Computed values

When a substitutional cadmium impurity at the copper site in Ba2CuZn (P63/mmc, #194) (1-in-8 replacement) is calculated with GAM (remark: doubtful: it includes the strain energy of another functional's geometry), the substitution energy is -0.1 eV.
We ran HSE06 on a substitutional copper impurity at the titanium site in Ti2C (I41/amd, #141) (1-in-16 replacement) and found that its DOS near EF (about ±0.4 eV) is 0.435 states/eV per atom.
We ran HSE06 on a substitutional bismuth impurity at the tellurium site (next to 2 Hf and 1 Pt) in a sheet of Hf2PtSe4Te2 (1-in-10 replacement) and found that its calculated ε(lowest unoccupied) − ε(highest occupied) is 0.000 eV.
We ran MS-B86bl on a substitutional antimony impurity at the arsenic site (site 4 of 4) in ordered AlP0.5As0.5 (P1, #1) (1-in-8 replacement) (remark: doubtful: it includes the strain energy of another functional's geometry) and found that its substitution energy is 1.2 eV.